First-principles data

CrGa4 [Im-3m, no. 229] / r2SCAN / bulk modulus 101 GPa
Ba2Ga2O5 [Pbca, no. 61], compare: mixture / PBEsol against the same mixture relaxed again / energy in PBEsol above the mixture of its competing phases 25 meV per atom